Computed values

| formula | symmetry | theory | remark | E_form [eV/atom] |
|---|---|---|---|---|
| InAl₇Ir₂Ba₂ | P2/m | PBEsol | - | -0.5 |
| CoFe₃Ta₂ | P6₃/mmc | LDA | doubtful: it includes the strain energy of another functional's geometry | -0.2 |
| RhNb | P2/m | OFR2 | doubtful: it includes the strain energy of another functional's geometry | -0.4 |
| Ra₂TeH₂ | I4/mmm | TPSS | doubtful: it includes the strain energy of another functional's geometry | -1.0 |